Computed values

Compound; Symmetry; System; Theory; Result
Mn2FeC6N6(11-20); P-31m, #162; terminated by N (out of C2N) over half a plane of C, 2 N, 2 C (out of C2N) and Mn2Fe, from the bulk band edges; hybrid DFT (HSE06); ionization potential 9.2 eV
Bi2Sr2O2Te3; C2/m, #12; neutral V_Te, Wyckoff 4i, x = 0.37, y = 0, z = 0.28, tellurium-rich growth; r²SCAN+rVV10; "unrelaxed formation energy 2.42 eV; change of net moment 0.0 μB"
ZrHfO4; Pc, #7; H_i–Al_Hf pair, long-range-ordered alloy; hybrid DFT (HSE06); "transition level above valence band (+1/0) 0.51 eV; transition level below conduction band (+1/0) 5.07 eV; transition level above valence band (0/-2) 4.40 eV; transition level below conduction band (0/-2) 1.18 eV"
CsRb3KHg; P21/m; -; DFT (r2SCAN); theoretical band gap 0.0 eV
4H-SiC; P63mc; Ge on Si's site next to Sc on Si's site; DFT (r2SCAN); "binding energy (positive if they attract) (Ge_Si(0) + Sc_Si(0) → Ge_Si–Sc_Si(0)) -0.06 eV; binding energy (positive if they attract) (Ge_Si(0) + Sc_Si(-1) → Ge_Si–Sc_Si(-1)) -0.07 eV"
Si2N2O; Cmc21, #36; P_Si–Al_Si pair; DFT (r2SCAN); "transition level above valence band (+1/0) -0.14 eV; transition level above valence band (0/-2) 4.67 eV"
forsterite (Mg2SiO4); Pnma, #62; (1 1 0) surface plane, terminated by 2 O over SiO; DFT (r2SCAN); surface energy 2.0 J/m2
Na3AlH6; P21/c; (10-1) surface, ending in H over H, H and Na3Al, from the bulk band edges; hybrid DFT (HSE06); electron affinity 1.7 eV